Simulation summary

1. reaction Ru(acac)2(CO)2* → Ru(acac)2(CO)* + CO* on Ru(10-15) precovered with 10.6 B per nm², 1.69 nm² cell, acac: acetylacetonate: RPBE//rev-vdW-DF2 (remark: the surface itself rearranges; the search may have missed a lower arrangement of the layer; DFT didn't follow the whole path) reaction barrier measured from the adsorbed reactant 0.74 eV, TS energy vs. gas-phase reactant 0.69 eV